DFT results

[r2SCAN meta-GGA] Cu3Fe5S9 (P1): calculated least direct gap = 0.56 eV
[r2SCAN+rVV10] tetragonal Ta2W6HgBi (P4/nmm): net moment = 0.00 μB/atom
[r2SCAN+U] rhombohedral LaYNi2O6 (R3): largest atomic moment = 1.44 μB, magnetisation = 0.21 T, lead of parallel spins over the best other order = 35 meV per magnetic atom
[r2SCAN linear response, Monte Carlo] monoclinic KRh(PO4)2 (C2/m): Néel temperature by linear response = 30 K
[r2SCAN meta-GGA] Nb2NiOs5 (Amm2): volume = 14.5 Å³/atom
[r2SCAN meta-GGA] hexagonal MnNb4S8 (P63/mmc): energy of formation = -1.31 eV/atom
[HSE06 hybrid DFT] tetragonal TlAg2I3 (P-4m2): calculated least direct gap = 2.71 eV
[r2SCAN meta-GGA] rhombohedral CoNi (R-3m): volume = 10.6 Å³/atom
[HSE06 hybrid DFT] Ca3PCl3 perovskite: calculated band gap = 2.78 eV
[HSE06 hybrid DFT] tetragonal K2TcO4 (I4/mmm): volume = 14.5 Å³/atom
[r2SCAN meta-GGA] BaReF6 (R-3m): volume = 14.9 Å³/atom
[HSE06 hybrid DFT] trigonal FeOF (iron(III) oxyfluoride) (P31m): largest atomic moment = 3.93 μB, magnetisation = 0.60 T, lead of parallel spins over the best other order = -225 meV per magnetic atom; vs lab value: FeOF (tetragonal, P42/mnm): ordered moment = 4.8 μB (for Fe, neutron diffraction)